Compound & Space group & System & Functional & Remark & Lattice thermal conductivity at 200 K [W/(m K)] & Lattice thermal conductivity at 400 K [W/(m K)] & Lattice thermal conductivity at 600 K [W/(m K)] \\
\hline
4H-silicon carbide & P63mc, No. 186 & substitutional gold on the carbon site, polytype 4H, site C_h, q = +1, N_def = 1E20 cm^-3, carrier scattering excluded, direction-averaged & PBEsol (partly with r2SCAN force constants) + T-matrix and Boltzmann transport & the same calculation in r2SCAN missed its lab check on dopants that give free carriers; the defect's scattering is probably a little low; from a small supercell, whose images affect the defect strongly & 95.5 & 71.9 & 58.3 \\